| formula | space group | functional | remark | net magnetic moment [μB per atom] | experimental value |
|---|---|---|---|---|---|
| Li6Ag2Sn | P-3m1 | r²SCAN+rVV10 | - | 0.00 | - |
| Mg7Hg8AlO16 | C2/m | r²SCANh | - | 0.00 | - |
| Pu2Pt3 | Cmce | r²SCAN | - | 0.00 | - |
| cubic SrTiO3 | Pm-3m | r²SCAN+rVV10 | - | 0.00 | - |
| Sr3Ca4PbCo4(PO4)8 | P1 | r²SCAN+U | - | 0.00 | - |
| ZnH6C5O4 | P2/c | r²SCAN+rVV10 | - | 0.00 | - |
| L21 Co2MnGa | - | r²SCAN | - | 1.10 | saturation moment per atom = 1.01 μB (L21, spontaneous magnetisation at 4.2 or 5 K) |
| ordered Mg0.5Hg0.5O | R-3m | r²SCAN+rVV10 | - | 0.00 | - |
| Tl2NpF6 | C2/c | r²SCAN | the magnetic order is undecided | 0.33 | - |
| Cr5Si | Cmmm | r²SCAN | - | 0.00 | - |
| Mg3In2Ge3 | Pnma | r²SCAN | - | 0.00 | - |
| PdCd3 | I4/mmm | r²SCAN | - | 0.00 | - |